## trigonal In3Al5N6P2 in P3m1, #156, neutral V(Al) defect (site 1 of 5), 64-atom cell, from the pure elements
vdW-DF2 results
remark: doubtful: it includes the strain energy of another functional's geometry
formation energy E_f: 5.1 eV

## monoclinic Au8CuGe2 in C2/m, #12, neutral Cu(Ge) defect, 33-atom cell, from the pure elements
HSE06 results
remark: doubtful: it includes the strain energy of another functional's geometry
formation energy E_f: -0.5 eV

## WMo3Se4Te4 in Pmm2, neutral Se vacancy (next to 3 Mo), 24-atom cell, from the pure elements
rVV10 results
formation energy E_f: 2.9 eV

## tetragonal Sr2In in I4/mmm, #139, neutral V(Sr) defect, 27-atom cell, In-rich
AM05 results
remark: doubtful: it includes the strain energy of another functional's geometry
formation energy E_f: 1.5 eV

## monoclinic Co4Ni3Ag in P2/m, #10, neutral V(Ni) defect (next to 8 Co and 4 Ni), 32-atom cell, from the pure elements
PBEsol results
formation energy E_f: 2.1 eV

## triclinic PbCdSeTe in P1, #1, neutral Te(i) defect, 36-atom cell, from the pure elements
rVV10 results
formation energy E_f: 0.7 eV

## Zr2Ti2VN5 in R-3m, neutral Ti vacancy, 40-atom cell, from the pure elements
r2SCAN results
formation energy E_f: 3.2 eV

## trigonal Cs3RbK2Bi2 in P3m1, #156, neutral F(i) defect, 32-atom cell, from the pure elements
PBEsol results
formation energy E_f: -4.4 eV

## Ga6Se5S, neutral V(Ga) defect (site 1 of 6) in a sheet, 36-atom cell, from the pure elements
HSE06 results
remark: doubtful: it includes the strain energy of another functional's geometry
formation energy E_f: 3.4 eV

## tetragonal Ni2HfGe2 in I4/mmm, #139, neutral V(Ni) defect, 25-atom cell, from the pure elements
optPBE-vdW results
remark: doubtful: it includes the strain energy of another functional's geometry
formation energy E_f: 0.0 eV

## Ta3NbW4 in Pmmm, neutral Ta vacancy (site 1 of 2), 32-atom cell, from the pure elements
PET-OMAD-S (machine-learned potential) results
formation energy E_f: 4.8 eV

## monoclinic In6Al2N5P3 in Cm, #8, neutral N(i) defect, 32-atom cell, from the pure elements
r2SCAN results
formation energy E_f: 2.5 eV

## monoclinic La4YLuO9 in Cm, #8, neutral V(La) defect (site 3 of 4), 30-atom cell, from the pure elements
r2SCAN+D3(BJ) results
formation energy E_f: 13.5 eV

## tetragonal Ti3Ta2NbRu6 in P4mm, #99, neutral V(Ti) defect (site 1 of 3), 24-atom cell, from the pure elements
r2SCAN+rVV10 results
remark: doubtful: it includes the strain energy of another functional's geometry
formation energy E_f: 2.3 eV

## tetragonal TaSn2 in I4/mcm, #140, neutral Ta(Sn) defect, 24-atom cell, Sn-rich
HSE06 results
remark: doubtful: it includes the strain energy of another functional's geometry
formation energy E_f: 1.1 eV

## monoclinic Fe5Co3B4 in Cm, #8, neutral V(B) defect (next to 2 B, 1 Co and 7 Fe), 36-atom cell, from the pure elements
PET-OMat-S (machine-learned potential) results
formation energy E_f: 1.4 eV

## trigonal SrCuO6I in P312, #149, neutral O(i) defect, 27-atom cell, from the pure elements
HSE06 results
remark: doubtful: two programs disagree under PBEsol
formation energy E_f: 1.5 eV

## hexagonal NbPdGe in P-62m, #189, neutral Nb(Pd) defect, 27-atom cell, from the pure elements
optB88-vdW results
remark: doubtful: it includes the strain energy of another functional's geometry
formation energy E_f: 0.1 eV

## TaMo4Si3 in C2/c, neutral Si vacancy (next to 8 Mo and 2 Ta), 32-atom cell, from the pure elements
optB88-vdW results
remark: doubtful: it includes the strain energy of another functional's geometry
formation energy E_f: 2.5 eV

## orthorhombic LuScZrO5 in Cmc21, #36, neutral V(Lu) defect, 32-atom cell, from the pure elements
PBEsol results
formation energy E_f: 13.8 eV

## tetragonal Ni6In2N in P4/mmm, #123, neutral V(Ni) defect (12-fold site), 36-atom cell, from the pure elements
r2SCAN results
formation energy E_f: 0.6 eV

## Heusler HfCo2Ga, neutral Co(Hf) defect, 32-atom cell, from the pure elements
HSE06 results
remark: doubtful: it includes the strain energy of another functional's geometry
formation energy E_f: 0.4 eV

## rhombohedral Zn2Cr3AlSe8 in R-3m, #166, neutral Cu(i) defect, 28-atom cell, from the pure elements
r2SCAN results
formation energy E_f: 1.4 eV

## tetragonal V3Mo2Rh in P4/mmm, #123, neutral v(V) defect (next to 4 Mo, 4 Rh and 6 V), 24-atom cell, from the pure elements
PET-MAD-S 1.6 (machine-learned potential) results
formation energy E_f: 2.7 eV

## trigonal Mg3Y3IrPt2 in P31m, #157, neutral V(Mg) defect, 27-atom cell, from the pure elements
HSE06 results
remark: doubtful: it includes the strain energy of another functional's geometry
formation energy E_f: 1.7 eV

## monoclinic Li2PbGeS3Se in Cm, #8, neutral Se(Pb) defect, 32-atom cell, from the pure elements
MACE-MPA-0 (machine-learned potential) results
formation energy E_f: 2.1 eV

## tetragonal Rb2AsOF5 in I4mm, #107, neutral V(Rb) defect, 36-atom cell, from the pure elements
PBEsol results
formation energy E_f: 5.3 eV

## GaAl2N3 in P4/nmm, neutral Al-on-Ga antisite, 48-atom cell, from the pure elements
r2SCAN+D4 results
remark: doubtful: it includes the strain energy of another functional's geometry
formation energy E_f: -2.5 eV

## Ti4SnSiN2 in P-6m2, neutral Si-on-Sn antisite, 32-atom cell, from the pure elements
r2SCAN+SOC results
formation energy E_f: -0.4 eV

## triclinic Ba8SrPt4 in P-1, #2, neutral Ba(i) defect, 26-atom cell, from the pure elements
MACE-MPA-0 (machine-learned potential) results
formation energy E_f: 1.0 eV

## tetragonal La2IrRh3Ga4 in P-4m2, #115, neutral V(Rh) defect (site 3 of 3), 30-atom cell, from the pure elements
r2SCAN results
formation energy E_f: 1.9 eV

## K2ScTlI6 in R3, neutral Tl-on-I antisite (site 1 of 2), 30-atom cell, from the pure elements
PBEsol results
formation energy E_f: 3.2 eV